Simulation summary

amorphous InGaZnO4 (cooled at 270 K/ps), H atom (neighbours Zn at 1.55 Å (which has 2 O); nearest O at 2.62 and 2.65 Å) at interstitial H (charge -1; as H on metal; nearest metals Zn at 1.6 Å, Ga at 2.4 Å, Ga at 2.6 Å, Zn at 3.3 Å and Zn at 3.4 Å) | LAK on r2SCAN geometries (remark: such values missed their lab check, which had only other elements; a learned potential made the glass; usually not the lowest form at this charge; includes a lasting rearrangement of the glass) | C_Q(²H): 0.069 MHz | electric field gradient asymmetry parameter: 0.13